Simulation summary

We ran PET-OMAD-S+D3(BJ) (machine-learned potential) on wurtzite GaSb in P6_3mc, hexagonal (+1% equibiaxial strain in (0001), other strain components zero) and found that its energy relative to the unstrained cell is 2.257 meV/atom and its mean in-plane stress, positive in tension is 1.268 GPa.
When face-centered cubic Cu is calculated with r2SCAN, the bulk modulus is 164 GPa. Experimentally, it has a bulk modulus of 133 GPa (298 K).
We ran MS2 on TaW in R-3m and found that its energy of formation is 0.35 eV per atom.
When WSe3 in P4/nmm, tetragonal is calculated with r2SCAN, the volume is 34.9 Å³ per atom.
When orthorhombic NiGe (uniaxially strained by -0.5% along [001]) is calculated with LDA, the longest distance from Ge to its first shell of neighbours is 2.457 Å and the mean transverse strain is 0.160 %.
When YAu2 in I4/mmm, tetragonal (at the lattice parameters of ScAu2) is calculated with r2SCAN, the lowest optical phonon at the zone centre (negative if imaginary) is 110.1 cm⁻¹.
We ran r2SCAN on HfTa2C2Si in P-3m1, trigonal and found that its density of states within about 0.2 eV of the Fermi level is 0.544 states/eV per atom.
When LiBiO2 in R-3m, rhombohedral is calculated with PBE, the hole mass (harmonic mean over directions) is 1.204 m_e.
When zinc-blende GaN is calculated with HSE06@PBE, the calculated band gap is 3.03 eV. In experiments on it, the band gap is 3.3 eV (cubic).
We ran GLLB-SC on Ge2SiN4 in Pm, monoclinic (uniaxially strained by -1% along [010]) and found that its calculated smallest direct gap is 5.021 eV.
When ordered Hg0.125Cd0.875S0.75Te0.25 in P3m1, trigonal is calculated with PBEsol, the volume is 27.1 Å³ per atom.
When KYF4 in R-3m, rhombohedral (+3% shear, axes [0001] and [1-100]) is calculated with SevenNet-0 (machine-learned potential), the lowest optical phonon at the zone centre (negative if imaginary) is 83.04 cm⁻¹.